trigonal Cr1 O6 Sb1 Y1 (P-31c) was studied in a test of r2SCAN+U's magnetic order (no splitting calculated) (remark: not an altermagnet), where its mean altermagnetic spin-splitting energy calculated with the HSE06 hybrid functional equals 0.000 eV.
monoclinic Ce1 Cu1 Se2 (P21/c) was studied in a test of r2SCAN's magnetic order (no splitting calculated) (remark: not an altermagnet, but too close in energy to one to be ranked), where its mean altermagnetic spin-splitting energy calculated with the HSE06 hybrid functional equals 0.000 eV.